DFT results

MACE-MPA-0 (machine-learned potential) run on In3AlN4 in Pm, no. 6, neutral vacant aluminum site (site 1 of 2), 32-atom cell, from the pure elements finished: defect formation energy = 7.96 eV
PET-OMat-S (machine-learned potential) run on Ca4RhPd3 in P4/mmm, no. 123, neutral rhodium-on-palladium antisite (site 1 of 3), 32-atom cell, from the pure elements finished: defect formation energy = 0.88 eV
PBEsol run on Ga2Al2P3Sb in Amm2, no. 38, neutral vacant phosphorus site (site 2 of 2), 32-atom cell, from the pure elements (remark: doubtful) finished: defect formation energy = 3.60 eV
r2SCAN run on Y5C in R-3m, no. 166, neutral vacant carbon site, 24-atom cell, Y-rich finished: defect formation energy = 0.47 eV
HSE06 run on Ba2Pd3In in R-3m, no. 166, neutral vacant palladium site, 24-atom cell, from the pure elements (remark: doubtful: it includes the strain energy of another functional's geometry) finished: defect formation energy = 1.46 eV
mBEEF run on SnB2TiO6 in R-3, no. 148, neutral interstitial oxygen, 40-atom cell, from the pure elements (remark: doubtful: it includes the strain energy of another functional's geometry) finished: defect formation energy = -0.67 eV
PBEsol run on Mg2HgZnTe4 in P3m1, neutral Zn vacancy, 32-atom cell, from the pure elements (remark: doubtful) finished: defect formation energy = 2.49 eV
PET-OMat-S+D3(BJ) (machine-learned potential) run on PdSnSe4, neutral selenium-on-tin antisite in a sheet, 36-atom cell, from the pure elements finished: defect formation energy = 1.80 eV
HSE06 run on Nb4AuZnC2 in P-6m2, neutral C-on-Zn antisite, 32-atom cell, from the pure elements (remark: doubtful: it includes the strain energy of another functional's geometry) finished: defect formation energy = 3.54 eV
r2SCAN run on Ba2AuO2Cl in R-3m, no. 166, neutral vacant barium site, 42-atom cell, from the pure elements finished: defect formation energy = 7.65 eV
PET-OMAD-S (machine-learned potential) run on Au2Zn2In in P4/mbm, no. 127, neutral indium-on-zinc antisite, 30-atom cell, from the pure elements finished: defect formation energy = 0.37 eV
r2SCAN run on TaNbC2 in P-1, no. 2, neutral vacant carbon site (site 3 of 5), 32-atom cell, from the pure elements finished: defect formation energy = 0.73 eV
LDA run on Zn6Se5Te in Cm, neutral Te-on-Se antisite (site 4 of 5), 36-atom cell, from the pure elements (remark: doubtful: it includes the strain energy of another functional's geometry) finished: defect formation energy = 0.40 eV
PBEsol run on Sb4STe5, neutral antimony-on-tellurium antisite (site 2 of 3) in a sheet, 40-atom cell, from the pure elements finished: defect formation energy = 0.84 eV
LDA run on Pb7HgTe8 in Pmmm, neutral Pb vacancy (site 2 of 4), 32-atom cell, from the pure elements (remark: doubtful: it includes the strain energy of another functional's geometry) finished: defect formation energy = 2.17 eV
SCAN+rVV10 run on Ba5SnS6 in C2/m, neutral Ar interstitial, 36-atom cell, from the pure elements (remark: doubtful: it includes the strain energy of another functional's geometry) finished: defect formation energy = 2.22 eV